Simulation summary

crystal  system  method  remark  result
bare, unpassivated (001) surface of the monoclinic polymorph of HfO<sub>2</sub>  Cl atom (in Cl4Ta; bonded to Ta, and to Hf of the surface; one of 2 alike) of reacted TaCl5 (split into Cl4Ta (on Hf and O) and Cl (on Hf)), coverage 0.95 per nm²  HSE06 ΔSCF on r2SCAN+rVV10 geometries  its lab check passed, but had no case like this; the surface is metastable, as it has a lower form; other products may be lower  Cl 2p3/2 BE (vs. E<sub>vac</sub> of the adsorbate-free surface, one-point calibration to experiment) 204.69 eV
clean c-TaN(100) with a distorted structure  Cl atom (bonded to W, and to Ta of the surface; Cl-W 2.51 Å, Cl-surface Ta 2.46 Å; one of 2 alike) of intact adsorbed WCl5, coverage 0.65 per nm²  PBEsol ΔSCF on r2SCAN+rVV10 geometries  its lab check passed, but had no case like this; the thin slab distorts; the surface is metastable, as it has a lower form; the slab is probably too thin, so it may be 0.4 eV off  Cl 2p3/2 core-level binding energy relative to E<sub>F</sub> (calibrated against one experimental peak) 199.27 eV